DFT results

Compound & Symmetry & Method & Calculated energy band gap [eV] \\
\hline
ZnTiWO6 & No. 163 & HSE06 & 4.10 \\
Cs2BiPaO6 & Fm-3m & r²SCAN & 1.32 \\
Cr2MnAl & No. 99 & HSE06 & 0.00 \\
BaSr5Au4 & C2/m & r²SCAN & 0.00 \\
α-cobalt metavanadate & - & HSE06 & 3.23 \\
LaNbN2 & No. 62 & HSE06 & 0.00 \\
Ba4AgCuO6 & No. 63 & HSE06 & 2.28 \\
Fe2Rh2Pt5 & No. 69 & r²SCAN & 0.00 \\
Mg2CdO2(SO4) & No. 2 & HSE06 & 4.70 \\
SrIrPtGa2 & P4/nmm & r²SCAN & 0.00 \\
C16H13FN2O6 & No. 4 & r2SCAN+rVV10 & 3.68 \\
AcBiSnO6 & No. 163 & HSE06 & 3.41 \\